Q: What does rVV10 give for C18H16N2O4 (P-1) (-1% biaxial strain in the (100) plane) (remark: doubtful)?
A: The orientationally averaged effective hole mass (harmonic average) is 4.537 m0.

Task: estimate the PBEsol result for As4BGa4P (Imm2) (remark: doubtful: the gap is so narrow that the bands may be inverted).
Answer: orientationally averaged effective hole mass (harmonic average) 0.117 m0

Task: estimate the LDA result for C4H3BrN2 (P2_1/c) (at 3 GPa).
Answer: orientationally averaged effective hole mass (harmonic average) 1.331 m0

Q: What does vdW-DF-C09 give for α-stannous selenide (+1.5% uniaxial strain along [001], other dimensions held)?
A: The orientationally averaged effective hole mass (harmonic average) is 0.336 m0.
Experimentally, unstrained SnSe (orthorhombic, Pnma) has a hole mass of 0.15 m_e (density-of-states).

Q: What does r2SCAN+D4 give for Na4UO5 (I4/m)?
A: The orientationally averaged effective hole mass (harmonic average) is 2.990 m0.

Q: What does optPBE-vdW give for KAlSe2 (I4/mcm) (remark: doubtful)?
A: The orientationally averaged effective hole mass (harmonic average) is 1.245 m0.

Task: estimate the PBEsol+U result for ordered Zr0.5Ti0.5O2 (I4_1md) (at 12 GPa).
Answer: orientationally averaged effective hole mass (harmonic average) 1.823 m0

Q: What does PBEsol give for Br6GaK (P1) (on the lattice of RbGaBr6) (remark: doubtful)?
A: The orientationally averaged effective hole mass (harmonic average) is 2.636 m0.